Simulation summary

Ti₂CoPt₂CuAl₂ (space group P4̄m2, #115) / DFT-r2SCAN (remark: not the ground state) / net spin moment: 0.26 μB/atom
Cd₇Sn₂ (space group P3̄1m, #162) / DFT-r2SCAN / atomic volume: 23.4 Å3/atom